compound & symmetry & theory & result & observed \\
\hline
tetragonal Li₂TlAlS₄ & I-4 & a calculation of effective masses (r²SCAN on HSE06's structure, without spin-orbit coupling) & average hole effective mass 1.49 m_0; conduction-band density of states effective mass 0.50 m_0; minimum directional electron effective mass 0.45 m_0; maximum directional electron effective mass 0.76 m_0; splitting between the lowest and next conduction bands at the conduction band minimum 1.78 eV; hole DOS mass 5.27 m_0 & - \\
Hg2BO3 & P-1 & r²SCAN+D4, averaged at 300 K & average hole effective mass 1.52 m_0 & - \\
tetragonal Bi₂ThO₃S₂ & P4/nmm & r²SCAN+rVV10, averaged at 300 K & average hole effective mass 0.20 m_0 & - \\
monoclinic Na₂Cd₃O₄ & Cm & a calculation of effective masses (r²SCAN on HSE06's structure, without spin-orbit coupling) & average hole effective mass 1.77 m_0; conduction-band density of states effective mass 0.21 m_0; minimum directional electron effective mass 0.19 m_0; maximum directional electron effective mass 0.28 m_0; splitting between the lowest and next conduction bands at the conduction band minimum 3.96 eV; hole DOS mass 4.25 m_0 & - \\
monoclinic Tl₃Cu₃Ta₂S₈ & C2 & r²SCAN, averaged at 300 K & average hole effective mass 2.31 m_0 & - \\
SbSCl & Pnma & a calculation of effective masses (r²SCAN on HSE06+D3's structure, without spin-orbit coupling) & average hole effective mass 0.71 m_0; conduction-band density of states effective mass 1.22 m_0; electron effective mass along the lightest direction (r2SCAN) 0.30 m_0; maximum directional electron effective mass 1.72 m_0; splitting between the lowest and next conduction bands at the conduction band minimum 0.39 eV; hole DOS mass 1.14 m_0 & - \\
orthorhombic Zn₂SeBr₂ & Cmc2₁ & a calculation of effective masses (r²SCAN on HSE06+D3's structure, without spin-orbit coupling) & average hole effective mass 0.71 m_0; conduction-band density of states effective mass 0.25 m_0; minimum directional electron effective mass 0.23 m_0; maximum directional electron effective mass 0.30 m_0; splitting between the lowest and next conduction bands at the conduction band minimum 0.93 eV; hole DOS mass 1.49 m_0 & - \\
MgMnSeS & P4/nmm & r²SCAN, averaged at 300 K & average hole effective mass 0.39 m_0 & - \\
tetragonal Ca₅Sb₂O₂ & P4/mmm & r²SCAN+rVV10, averaged at 300 K & average hole effective mass 0.32 m_0 & - \\
tetragonal LuScN₂ & P4/mmm & a calculation of effective masses (r²SCAN on HSE06's structure, without spin-orbit coupling) & average hole effective mass 0.42 m_0; conduction-band density of states effective mass 0.58 m_0; minimum directional electron effective mass 0.20 m_0; maximum directional electron effective mass 0.21 m_0; splitting between the lowest and next conduction bands at the conduction band minimum 2.61 eV; hole DOS mass 0.72 m_0 & - \\
alpha-As₂Te₃ & C2/m & r²SCAN, averaged at 300 K & average hole effective mass 0.20 m_0 & hole mass = 0.5 m_e \\
trigonal SrCd₂P₂ & P-3m1 & r²SCAN, averaged at 300 K & average hole effective mass 0.43 m_0 & - \\
HfZrSn2O8 & P2 & r²SCAN, averaged at 300 K & average hole effective mass 5.33 m_0 & - \\
Ca2NI & R-3m & r²SCAN+rVV10, averaged at 300 K & average hole effective mass 3.518 m_0 & - \\
rhombohedral TlInO₂ & R-3m & r²SCAN, averaged at 300 K & average hole effective mass 0.69 m_0 & - \\
AgSbS2 & Fdd2 & r²SCAN+rVV10, averaged at 300 K & average hole effective mass 0.23 m_0 & - \\